When Cs2NaLaAs2 (space group P42/nmc) is calculated with DFT (r2SCAN), the calculated band gap E_g is 1.7 eV. Experiment gives Li3PO4 (γ, Pnma) a band gap of 8.0 eV (single crystal). We ran hybrid DFT (HSE06) on beta-Li3PO4 and found that its calculated band gap E_g is 8.0 eV.